First-principles data

tetragonal FePd2Au(110) surface (P4/mmm, No. 123), thickness t = 7.8 Å
functional: HSE06 hybrid DFT
WF: 4.75 eV

monoclinic Sr2MgCd3Sb2Bi2 (Cm, No. 8)
functional: AM05
remark: doubtful: it includes the strain energy of another functional's geometry
ΔHf: -0.49 eV atom⁻¹

Cu2TeSe3 (Cc), (010) surface, 11.4 Å film
functional: HSE06 hybrid DFT
computed E_gap: 1.25 eV

tetragonal K2MgGeS4(100) surface (I-42m, No. 121), thickness t = 7.6 Å
functional: HSE06 hybrid DFT
γ_surf: 0.21 J/m2